Calculated properties

Compound, Symmetry, System, Functional, E_vac − EF [eV]
Ti3Nb3GeSi2(10-10), P-62m, t_film = 5.9 Å, GGA-PBEsol, 4.05